Crystal & Space group & Functional & Remark & Result \\
\hline
Sr2CaZn3Sn4 & P-4m2, #115 & r2SCAN & - & mean Bader charge on strontium atoms 1.41 e; mean Bader charge on calcium atoms 1.30 e; mean Bader charge on zinc atoms -0.17 e; mean Bader charge on tin atoms -0.90 e \\
Sr3Ca3Ru4O14 & P1 & r2SCAN & - & volume 12.6 Å^3/atom \\
RbLiV2O6 & C2/c, #15 & r2SCAN & - & absolute value of the nuclear quadrupole coupling constant of lithium 0.110 MHz; highest Li NQR frequency 0.061 MHz; principal component of the electric field gradient at the vanadium site -3.70 ×10²¹ V/m²; EFG asymmetry (V) 0.02; absolute value of the nuclear quadrupole coupling constant of vanadium 4.65 MHz; highest V NQR frequency 0.996 MHz \\
Ra2La2Cu2Ti2O11 & P4/mmm, #123 & r²SCAN+U & - & principal component of the electric field gradient at the radium site 7.83 ×10²¹ V/m²; EFG asymmetry (Ra) 0.00; principal component of the electric field gradient at the copper site -9.94 ×10²¹ V/m²; EFG asymmetry (Cu) 0.00; absolute value of the nuclear quadrupole coupling constant of copper 52.9 MHz; highest Cu NQR frequency 26.4 MHz \\
Ti2Pt3Si4 & Cmce, #64 & r2SCAN & - & DOS at the Fermi level (SOC included) 0.45 per eV per atom; E_coh with spin-orbit coupling 5.52 eV per atom \\
MgMnIr4Ga2 & P4/mmm & r2SCAN & - & DOS at the Fermi level (SOC included) 0.38 per eV per atom \\
Bi2MgF12 & P-1, #2 & r²SCAN+rVV10 & - & m*e (∥ layers) 0.99 mₑ; electron density-of-states effective mass 0.95 mₑ; effective density of states in the conduction band at 300 K 2.3e+19 cm^-3; splitting between the lowest and second-lowest conduction bands 0.62 eV; hole eff. mass 13 mₑ; effective mass of holes within the layers 9.4 mₑ \\
BaPt4Au8 & I4/mmm & r2SCAN & - & reflectance (λ = 450 nm) 47 %; reflectance (λ = 550 nm) 50 %; reflectance (λ = 633 nm) 55 %; reflectance (λ = 650 nm) 56 % \\
BaLaIn & P4/nmm, #129 & r2SCAN & metallic, and in good metals electrons carry most of the heat & bulk modulus divided by modulus of rigidity 2.39; longitudinal sound velocity 2.55 km s⁻¹; transverse sound velocity 1.32 km s⁻¹; average speed of sound 1.48 km s⁻¹; θ_Debye 128 K; κ_min 0.24 W m⁻¹ K⁻¹ \\
CsRbPaO4 & I4mm, #107 & r2SCAN & - & number of 5f electrons per protactinium atom in filled states 1.6; occupied Pa 5f band center relative to the Fermi level -1.62 eV; number of 2p electrons per oxygen atom in filled states 4.7; occupied O 2p band center relative to the Fermi level -1.78 eV \\
ScMn2Pd5 & I4/mmm & r2SCAN & - & calculated band gap 0.00 eV \\
Cs3Au3As2 & R-3m, #166 & HSE06 & - & calculated direct band gap 1.95 eV; calculated electronic band gap Eg with SOC included 1.75 eV; calculated lowest direct bandgap including spin-orbit interaction 1.92 eV \\
Rb3Cd2MnBr9 & P-3m1, #164 & r²SCAN+U+rVV10 & - & calculated band gap 1.58 eV \\
CsScP2S7 & C2, #5 & r²SCAN+rVV10 & - & shortest P–S distance 2.02 Å; shortest Sc–S distance 2.57 Å; shortest Cs–S distance 3.53 Å \\
TlCu2IBr2 & P21/m & r²SCAN+rVV10 & - & rate of change of the band gap with pressure -21.8 meV/GPa; calculated volume deformation potential of the band gap aV 0.45 eV; calculated direct-gap volume deformation potential aV -0.02 eV; K 20.8 GPa \\
BaCu2Al5 & Immm & r2SCAN & - & mean ε2 over 800–2500 nm (interband only, no Drude term) 21 \\